Simulation summary

## Mn3ZnO4 [R-3m]
MACE-MPA-0 (machine-learned potential) results
VRH shear modulus G: 52.69 GPa
VRH-averaged elastic modulus E: 143.5 GPa
C11: 264.0 GPa
C12: 143.7 GPa
C13: 118.4 GPa
C33: 268.6 GPa

## CrMoO6 [P4/mmm]
PET-OMat-S (machine-learned potential) results
VRH shear modulus G: 84.48 GPa
VRH-averaged elastic modulus E: 203.6 GPa
C11: 206.1 GPa
C12: 100.3 GPa
C13: 10.54 GPa
C33: 389.4 GPa